DFT results

[r2SCAN with HSE06 band edges] strontium vanadate fluorapatite (Sr₅V₃O₁₂F), molybdenum replacing vanadium (Mo_V): N_unpaired (q = +1) = 0.00, N_unpaired (q = 0) = 1, N_unpaired (q = -1) = 0.00